| Formula | Symmetry | System | Theory | Remark | Common logarithm of the permeability coefficient in atoms per metre per second at 100 °C | Common logarithm of the permeability coefficient in atoms per metre per second at 400 °C | Common logarithm of the permeability coefficient in atoms per metre per second at 800 °C |
|---|---|---|---|---|---|---|---|
| vanadium aluminum carbide | #194 | interstitial boron diffusion, in the (001) plane, along the fastest direction, B$_2$H$_6$ and H$_2$ at 1 bar each, hypothetical dilute solid solution with no compound phases | PBEsol + harmonic transition-state theory on rescaled r2SCAN geometries and vibrations | not checked against measurements | -5.7 | 9.0 | 16.0 |